{"compound": "AgBeCl3", "space_group": "P21/c", "method": "r2SCAN+rVV10", "formation energy [eV/atom]": -1.3}
{"compound": "Y2Cu4AuGa3", "space_group": "P-4m2", "method": "DFT-r2SCAN", "formation energy [eV/atom]": -0.4}
{"compound": "RhAg3Cl8", "space_group": "C222", "method": "r2SCAN+rVV10", "formation energy [eV/atom]": -0.7}
{"compound": "NiCo5", "space_group": "P-62m", "method": "DFT-r2SCAN", "formation energy [eV/atom]": 0.0}
{"compound": "Au4MgCa2Si3", "space_group": "P-4m2", "method": "DFT-r2SCAN", "formation energy [eV/atom]": -0.6}
{"compound": "PtNiMo2", "space_group": "Pmmn", "method": "DFT-r2SCAN", "formation energy [eV/atom]": -0.2}
{"compound": "Mg2VO7P", "space_group": "Cm", "method": "DFT-r2SCAN", "formation energy [eV/atom]": -2.8}
{"compound": "PtCo2Si4", "space_group": "R-3m", "method": "DFT-r2SCAN", "formation energy [eV/atom]": -0.4}
{"compound": "Rh2Sr2Sb", "space_group": "C2/c", "method": "DFT-r2SCAN", "formation energy [eV/atom]": -0.7}
{"compound": "Ga3AgSc4", "space_group": "P4/mmm", "method": "DFT-r2SCAN", "formation energy [eV/atom]": -0.6}
{"compound": "La3PTe2", "space_group": "Immm", "method": "r2SCAN+rVV10", "formation energy [eV/atom]": -1.9}
{"compound": "Bi2In3Ba2", "space_group": "C2/m", "method": "r2SCAN+rVV10", "formation energy [eV/atom]": -0.6}